We ran HSE06 on r2SCAN geometries on an O atom (bonded to 1 In, 1 Ga and 1 Zn; 3.72 Å from the defect) at interstitial H (charge -1; as H on metal; nearest metals Zn at 1.7 Å, Zn at 1.8 Å, Ga at 3.3 Å, In at 3.5 Å and In at 3.6 Å) in underdense amorphous InGaZnO4 of density 5.24 g/cm³ (remark: such values missed their lab check; a learned potential made the glass; usually not the lowest form at this charge; includes a lasting rearrangement of the glass) and found that its C_Q (e²qQ/h) of ¹⁷O is 4.51 MHz.
When an O atom (bonded to 2 In and 1 Ga; 3.66 Å from the defect) at an O vacancy (charge +2; the missing O was bonded to 2 In and 1 Zn; nearest metals Zn at 2.1 Å, In at 2.4 Å, In at 2.4 Å, Zn at 3.0 Å and In at 3.3 Å) in a-InGaZnO (In:Ga:Zn = 5:1:6) is calculated with DFT (r2SCAN) (remark: such values missed their lab check; a learned potential made the glass; includes a lasting rearrangement of the glass), the C_Q (e²qQ/h) of ¹⁷O is 4.00 MHz and the asymmetry parameter η of the electric field gradient tensor is 0.89.
When an O atom (bonded to 1 In, 1 Ga and 1 Zn; 3.40 Å from the defect) at an O vacancy holding one H (charge +1; as H on metal; the missing O was bonded to 2 In, 1 Ga and 1 Zn; nearest metals Ga at 1.7 Å, In at 2.1 Å, In at 2.6 Å, Zn at 2.6 Å and Ga at 3.7 Å) in a-InGaZnO (In:Ga:Zn = 1:3:2) is calculated with DFT (r2SCAN) (remark: such values missed their lab check; a learned potential made the glass), the C_Q (e²qQ/h) of ¹⁷O is 4.96 MHz and the asymmetry parameter η of the electric field gradient tensor is 0.33.